First-principles data

| crystal | symmetry | functional | result |
|---|---|---|---|
| P3O4Br | P4/mmm | HSE06 | strong-absorption onset (α = 10 μm⁻¹) 2.243 eV; reflectance at 589 nm 29.71 %; 589 nm refractive index 3.356; 589 nm extinction coefficient 0.352; 193 nm refractive index 2.397; 193 nm extinction coefficient 1.605 |
| La4Zn2O | I4/mmm | r2SCAN | ρab (phonon-limited, 300 K) 50.96 uOhm cm; 300 K lattice-scattering resistivity along c 57.57 uOhm cm; EPC constant λ 0.261; electron mean free path λ (300 K) 6.639 nm |